- Mo₃TiN₄ (P2/m), (001) biaxial strain, ε = +0.8%: DFT-PBEsol DOS near EF (about ±0.2 eV) 0.416 states/eV per atom, E(ε) − E(0) 2.526 meV per atom, mean in-plane stress σ∥ (positive = tensile) 5.535 GPa
- SiGe (P6₃/mmc): revPBE (remark: doubtful) DOS near EF (about ±0.2 eV) 0.330 states/eV per atom
- VNb (Cmmm), (010) biaxial strain, ε = -1.2%: DFT-PBEsol DOS near EF (about ±0.2 eV) 1.466 states/eV per atom, mean magnitude of the group velocity on the Fermi surface 4.289 10⁵ m/s, mean in-plane stress σ∥ (positive = tensile) -2.765 GPa
- EuSrSeTe (R3m), -4.5% uniaxial strain along [0001]: SCAN (remark: doubtful) DOS near EF (about ±0.2 eV) 0.283 states/eV per atom, spin polarization near the Fermi level 93.71 %
- In₃PSb₂ (I4/mmm), +0.8% strain applied along the [100] axis: DFT-PBE DOS near EF (about ±0.2 eV) 0.614 states/eV per atom, E(ε) − E(0) 0.216 meV per atom, σ_uniaxial (tensile > 0) 0.316 GPa
- MgFeO2 (R-3m), +1.6% biaxial strain in the (0001) plane, other dimensions held: DFT-PBE DOS near EF (about ±0.2 eV) 0.462 states/eV per atom, mean magnitude of the group velocity on the Fermi surface 2.006 10⁵ m/s, spin polarization near the Fermi level -100 %, maximum local spin moment 3.560 Bohr magnetons
- SnSi₂CGe₂ (Imm2): DFT (LDA) DOS near EF (about ±0.2 eV) 0.021 states/eV per atom
- AlGaTi₂ (P4/mmm), (001) biaxial strain, ε = +2.25%: DFT-PBEsol DOS near EF (about ±0.2 eV) 0.833 states/eV per atom, E(ε) − E(0) 8.447 meV per atom, mean in-plane stress σ∥ (positive = tensile) 3.661 GPa